Zr8Ge3Si12P in #25 | r²SCAN | bulk modulus 127 GPa
TlPb2Cl5 in P21/c | r2SCAN+rVV10 | bulk modulus 31 GPa